Simulation summary

GGA-PBEsol run on tetragonal Zn3AgTi12 (P4/mmm, No. 123), substitutional Cu impurity at the Zn site (site 2 of 2), 1 in 6 finished: electronic DOS in a window of about ±0.4 eV centered on the Fermi energy = 1.333 states/eV per atom
Stillinger-Weber (force field) run on monoclinic Zn4Cd2STe2Se3 (Cm, No. 8) finished: bulk modulus B_0 = 67 GPa
HSE run on trigonal Al3NiY3Ge2 (P31m, No. 157), substitutional Si impurity at the Ge site, 1 in 6 finished: electronic DOS in a window of about ±0.4 eV centered on the Fermi energy = 0.374 states/eV per atom
HSE run on AgSeO3, nanosheet finished: electronic DOS in a window of about ±0.4 eV centered on the Fermi energy = 0.260 states/eV per atom
HSE run on orthorhombic HfSrO3 (Cmcm, No. 63), substitutional Rh impurity at the Sr site (4-fold site), 1 in 8 finished: unit-cell parameter a = 8.104 angstrom, unit-cell parameter b = 8.137 angstrom, lattice parameter c = 8.171 angstrom, mean distance between the dopant and its 4 nearest neighbours = 2.276 angstrom, volumetric strain based on volume per atom = -1.532 %
GGA-PBEsol run on rhombohedral Cu6Pt (R-3m, No. 166) finished: electronic DOS in a window of about ±0.4 eV centered on the Fermi energy = 0.311 states/eV per atom
r²SCAN run on tetragonal NiCaN (P42/mmc, No. 131), substitutional Co impurity at the Ni site, 1 in 8 finished: energy of substitution = 0.21 eV
PBEsol+DMFT run on cubic AgCo4Ta (F-43m, No. 216), neutral Co vacancy, 24-atom cell finished: highest long-lived on-site d-electron moment in the paramagnetic (PM) phase = 0.483 μB, highest instantaneous on-site magnetic moment of the d electrons = 1.512 μB
HSE run on tetragonal Bi4Y5Se (I4/m, No. 87) finished: electronic DOS in a window of about ±0.4 eV centered on the Fermi energy = 0.217 states/eV per atom
BEEF-vdW run on rhombohedral ordered Cs0.75K0.25HfTe2 (R3m, No. 160) finished: E_form = -0.82 eV per atom
HSE run on tetragonal MnTe (I-4m2, No. 119), substitutional Se impurity at the Te site, 1 in 16 finished: energy of substitution = -0.58 eV
PET-MAD-S 1.6+D3(BJ) (machine-learned potential) run on monoclinic AuRbSeS2 (C2/c, No. 15) (remark: without LO-TO splitting) finished: highest-frequency Γ mode without LO–TO splitting = 354 cm^-1
GGA-PBEsol run on Rb2Cu2ZrS4 (C2/m) finished: G_VRH = 29.58 GPa, Young's modulus (Voigt–Reuss–Hill average) = 74.19 GPa, Voigt-Reuss-Hill Poisson ratio ν_VRH = 0.254, longitudinal wave velocity of the polycrystalline aggregate = 4.454 km s⁻¹, transverse wave speed c_T in a polycrystalline solid = 2.557 km s⁻¹, Debye characteristic temperature from elastic data = 305.9 K
r²SCAN run on Ba2MgGa4Al3 (P-4m2), neutral Mg-on-Ba antisite, 30-atom cell finished: electronic DOS in a window of about ±0.4 eV centered on the Fermi energy = 0.311 states/eV per atom
HSE run on (010) monoclinic HgAg2GeSeTe3 surface (Cm, No. 8), 4.4 Å film finished: calculated lowest direct band-gap energy E_dir = 2.310 eV
r²SCAN run on Co17Sb (P-6m2), far pair finished: unit-cell parameter a = 7.556 angstrom, lattice parameter c = 8.133 angstrom, minimum distance between the two antimony atoms = 4.066 angstrom
SOGGA run on tetragonal Ni2GeO4 (I41/amd, No. 141) finished: maximum site-projected spin moment = 1.540 μB [expt.: Ni2GeO4 (spinel, Fd-3m): ordered moment 2.2 μB (for Ni, neutron diffraction)]
r²SCAN run on (110) tetragonal Ag3La5 surface (P4/mmm, No. 123), 10.6 Å film finished: work function φ = 2.88 eV
r²SCAN run on rhombohedral MoLuN3 (R3c, No. 161) finished: CBM effective mass = 0.59 m_0
r²SCAN run on ScTi7As8 (Cm) finished: mean atomic volume = 17.7 A^3/atom
MACE-MPA-0 (machine-learned potential) run on Hf2PbC (P63/mmc) finished: mean atomic volume = 17.9 A^3/atom
PET-MAD-S 1.6 (machine-learned potential) run on CaAsSe3 (P1), I substituting for Se (site 4 of 6), 1 in 18 (remark: doubtful: the cell, or its vacuum, may be too small for this result) finished: energy of substitution = -0.03 eV
r²SCAN run on (10-10) trigonal Ti6N2O surface (P-31m, No. 162), 17.8 Å film finished: calculated energy band gap = 0.00 eV
TM run on monoclinic ordered Mg0.2Cd0.8Se0.2Te0.8 (Cm, No. 8) (remark: doubtful: it includes the strain energy of another functional's geometry) finished: E_form = -0.46 eV per atom
HSE run on (110) tetragonal GeTe2 surface (I-42d, No. 122), 8.2 Å film finished: calculated energy band gap = 0.51 eV [expt.: GeTe2 (phase not stated): optical gap 0.84 eV (film, annealed at 80 °C, partly crystallised, Tauc plot)]
r²SCAN run on CdHgOSe (Pca21), (100) surface, 6.7 Å film finished: mean nearest-neighbour (NN) spacing = 2.263 angstrom, height difference between the highest and lowest nuclei in the film = 5.896 angstrom, min. internuclear distance = 2.116 angstrom
HSE06+D3(BJ) run on tetragonal NbTiTe (P4/nmm, No. 129) finished: calculated energy band gap = 0.00 eV
r²SCAN run on LaIrSb (P-62m) finished: E_form = -0.92 eV per atom
r²SCAN run on monoclinic BiPt8PdSc2 (Cm, No. 8), close pair finished: minimum distance between the two palladium atoms = 2.817 angstrom
rMS-RPBEl run on monoclinic GaAl2PN2 (C2, No. 5) (remark: doubtful: it includes the strain energy of another functional's geometry) finished: enthalpy of mixing ΔH_mix from the Immm end members Al2GaP3 and Al2GaN3 = 276.3 meV per atom
GGA-PBEsol run on (010) orthorhombic Cd2MgSSe2 surface (Imm2, No. 44), 12.6 Å film finished: surface energy per unit area = 0.35 J/m²
GGA-PBEsol run on trigonal MoTiN2 (P-3m1, No. 164), substitutional C impurity at the N site, 1 in 18 finished: energy of substitution = 2.09 eV